- Σ3 (112) symmetric tilt grain boundary about the [11̄0] axis in CsCl-type NiAl, with W substituting for Ni, solute coverage 2.49 atoms/nm²: LAK + Landauer transport (remark: the same calculation in r2SCAN missed its lab check on pure metals' clean boundaries; may not be converged) solute-induced increase in specific grain boundary resistance 0.455 fΩ m², resistance-area product 0.761 fΩ m², 1 − T̄ (T̄ = mean electron transmission probability) 44.3 %, conductance per area from the Landauer formula 0.5823 ×10¹⁵ S/m²
- intermediate of the gas-phase protolysis Ru(EtCp)(dmpd) + HCl → Ru(EtCp)Cl + Hdmpd, singlet, whose only reacting bonds are the old Ru-C and the new H-C; Hdmpd: 2,4-dimethyl-1,3-pentadiene, dmpd: 2,4-dimethylpentadienyl: PW6B95-D3(BJ)//ωB97X-D3(BJ) (remark: not checked against measurements) ΔH_298 with respect to the isolated reactants 26.4 kJ mol⁻¹
- CHNH₂_ads → NH₂_ads + CH_ads step on the Ru/Si-terminated surface of CsCl-type RuSi(110): rev-vdW-DF2 (remark: this method missed its lab check) Ea from the adsorbed reactant 1.35 eV
- gas-phase reaction LaF → La + F: a collision-limit estimate on CCSD(T)//PBE0-D3(BJ) (remark: not checked against measurements; spin-orbit coupling is treated only roughly; a ground state's spin is unsure) upper-limit estimate of log10(k∞ / s⁻¹) at T = 200 °C -55.7, upper-limit estimate of log10(k∞ / s⁻¹) at T = 300 °C -43.3, upper-limit estimate of log10(k∞ / s⁻¹) at T = 400 °C -34.6